Crystal, Space group, Theory, Remark, Formation energy [eV atom⁻¹]
SnMg4GeO8, P3m1, r²SCAN, -, -2.39
InTi3Si2, P4/mmm, rSCAN, doubtful: it includes the strain energy of another functional's geometry, -0.43
PbZnSSe, P3m1, r²SCAN, -, -0.73
PtMgO3, Cmcm, GAM, -, -0.98
Y2SbTe, P4/mmm, TM, -, -1.37
TaSc4Mg3, P4/mmm, PET-OMat-S (machine-learned potential), -, 0.02
Ag2KPO4, I-42m, SevenNet-l3i5 (machine-learned potential), -, -1.47
ZnSc2O, R3m, HSE06, doubtful: it includes the strain energy of another functional's geometry, -1.54
SnLi2Rb2O4, C2/m, SCAN, doubtful: it includes the strain energy of another functional's geometry, -1.90
Mo2Ta, Cmcm, AM05, doubtful: it includes the strain energy of another functional's geometry, -0.11
Ir2NbHfCa, I-4m2, r²SCAN, -, -0.69
Sn3CoMn2, Cmmm, LDA, -, -0.02
Cd2SSe, I-42d, HSE06, -, -0.77
Au5Pd, Cmmm, HSE06, -, -0.08
chalcopyrite copper gallium sulfide, -, LDA, -, -0.74
Mg3TaNb2Pt6, Cmmm, MS-PBEl, -, -0.81
AlInCu2Se4, I-42m, r²SCAN, -, -0.65
Ta2Si3C4Ge, I-4m2, r²SCAN, -, 0.21
Au2SrGeS2Se2, C2, r²SCAN, -, -0.79
MnCr2Ta, F-43m, LAK, "doubtful: a missing or small moment may come from starting with too little spin, or none", 0.51
Hf2NbNi6Ga3, Immm, SevenNet-l3i5 (machine-learned potential), -, -0.50
Zr2HfSr2O8, C2/m, HSE06, -, -3.44
NbLu2NaO6, R3, SOGGA, doubtful: it includes the strain energy of another functional's geometry, -3.01
GaIn5P5Sb, Pmm2, PET-MAD-S 1.6 (machine-learned potential), -, -0.33